DFT results

A sheet of SbAt3 in R-3 (2 layers) was studied in rVV10, where its cleavage energy equals 0.34 J/m². A 2D form of uranyl metaborate (UB₂O₆) in No. 15 (thickness of 2 layers) was studied in MACE-MPA-0+D3(BJ) (machine-learned potential), where its cleavage energy equals 0.40 J/m². Within PET-MAD-S 1.6+D3(BJ) (machine-learned potential), a 2D form of Mo₂SSeTe₂ in No. 8 (1-layer slab) is found to have a cleavage energy of 0.45 J/m². Within r2SCAN+D3(BJ), a sheet of ScBi2SbSe6 in Cm (2 layers) is found to have a cleavage energy of 0.34 J/m². Within rev-vdW-DF2, a 2D form of Ge₂O₃ in No. 148 (1-layer slab) is found to have a cleavage energy of 0.20 J/m². Within r2SCAN+rVV10, a 2D form of SnGeSb₄Te₈ in No. 12 (thickness of 2 layers) (remark: doubtful: two programs disagree under rev-vdW-DF2) is found to have a cleavage energy of 0.31 J/m². A 2D form of As₂OS₂ in No. 1 (thickness of 2 layers) was studied in HSE06+D3, where its cleavage energy equals 0.22 J/m². A 2D form of GeSbTe in No. 52 (thickness of 2 layers) was studied in r2SCAN+D3(BJ), where its cleavage energy equals 0.33 J/m². Within PET-OMAD-S+D3(BJ) (machine-learned potential), a 2D form of LaH₂I in No. 164 (1-layer slab) is found to have a cleavage energy of 0.46 J/m². Within r2SCAN+D3(BJ), a 2D form of SnVTiS₆ in No. 146 (thickness of 2 layers) (remark: doubtful: the cells may differ in a second way, such as a distortion that only some of them made, so their differences needn't come from the stated change) is found to have a cleavage energy of 0.38 J/m². Within rVV10, a 2D form of zirconium tungstate (ZrW₂O₈) in No. 164 (1-layer slab) is found to have a cleavage energy of 0.54 J/m². Within rVV10, a 2D form of Ge₂PtSe₂Te₂ in No. 12 (thickness of 3 layers) is found to have a cleavage energy of 0.46 J/m². Within MACE-MPA-0+D3(BJ) (machine-learned potential), a 2D form of LuSbI₆ in No. 5 (thickness of 3 layers) is found to have a cleavage energy of 0.20 J/m². A 2D form of MnCuYTe₃ in No. 63 (1-layer slab) was studied in rVV10, where its cleavage energy equals 0.36 J/m². Within LDA, a 2D form of manganese disulphide (MnS₂) in No. 164 (1-layer slab) is found to have a cleavage energy of 0.32 J/m². A 2D form of PtCoSe₄ in No. 10 (thickness of 3 layers) was studied in r2SCAN+rVV10, where its cleavage energy equals 0.72 J/m². Within rVV10, a 2D form of HfTeSe₄ in No. 10 (thickness of 2 layers) is found to have a cleavage energy of 0.39 J/m². Within PET-MAD-S 1.6+D3(BJ) (machine-learned potential), a sheet of Sc2CF2 in P-3m1 (2 layers) is found to have a cleavage energy of 0.60 J/m². Within MACE-MPA-0+D3(BJ) (machine-learned potential), a sheet of HRhS2 in Pmn21 (3 layers) is found to have a cleavage energy of 0.53 J/m². Within r2SCAN+D3(BJ), a 2D form of MoSSe in No. 51 (1-layer slab) is found to have a cleavage energy of 0.44 J/m². A 2D form of hafnium tungstate (HfW₂O₈) in No. 164 (thickness of 3 layers) was studied in PET-OMat-S+D3(BJ) (machine-learned potential), where its cleavage energy equals 0.42 J/m². Within r2SCAN+rVV10, a sheet of GeBi2S2Te2 in R3m (1 layer) is found to have a cleavage energy of 0.38 J/m². Within r2SCAN+D3(BJ), a 2D form of ruthenium triiodide (RuI₃) in No. 162 (1-layer slab) is found to have a cleavage energy of 0.22 J/m². Within r2SCAN+rVV10, a 2D form of Sn₂ZrHf₂S₁₀ in No. 8 (thickness of 2 layers) is found to have a cleavage energy of 0.29 J/m².